Computed values

- AlCu3 [Pmmn], Zn_{Al}, Zn doping level: 25%: WC density of states within about 0.4 eV of the Fermi level 0.316 states/eV per atom
- SiWZr [P-62m]: PBEsol density of states within about 0.4 eV of the Fermi level 0.803 states/eV per atom
- TaSiC2 [P3m1], P substituting for C (next to 3 Si and 1 Ta), 12.5% P: RPBE (remark: doubtful: the average over energy may be far from the value at the Fermi level itself, and can even change the other way) density of states within about 0.4 eV of the Fermi level 0.283 states/eV per atom
- Ag3AsO4 [P-43n]: r2SCAN density of states within about 0.4 eV of the Fermi level 0.252 states/eV per atom
- AlRu [P4/mmm], Ga_{Al}, +3% equibiaxial strain parallel to (001), Ga doping level 12.5%: LDA density of states within about 0.4 eV of the Fermi level 0.742 states/eV per atom
- CHfNZr [P3m1]: PBE density of states within about 0.4 eV of the Fermi level 0.310 states/eV per atom
- NW(10-10) slab [P6_3mc], 7.5 Å thin film: PBEsol density of states within about 0.4 eV of the Fermi level 0.579 states/eV per atom
- Ca3La3Pb2 [R-3m]: PBE density of states within about 0.4 eV of the Fermi level 0.883 states/eV per atom
- CN5Ta4W2 [Pm], O_{N} (site 5 of 5), 1 out of 10: WC density of states within about 0.4 eV of the Fermi level 0.345 states/eV per atom
- AgCu2Sn [P2_1/m], Fe_{Cu} (next to 2 Ag, 6 Cu and 4 Sn), Fe doping level: 6.25%: optB88-vdW density of states within about 0.4 eV of the Fermi level 0.318 states/eV per atom, spin polarisation near the Fermi level -18.84 %, net spin moment of the cell 2.166 μB, largest spin moment on one atom 2.062 μB
- Pt4GeSi [C2/m]: r2SCAN density of states within about 0.4 eV of the Fermi level 0.250 states/eV per atom
- BiO3Ru [R3c], neutral V_{Ru}, 30 atoms per supercell: PBEsol (remark: doubtful) density of states within about 0.4 eV of the Fermi level 0.645 states/eV per atom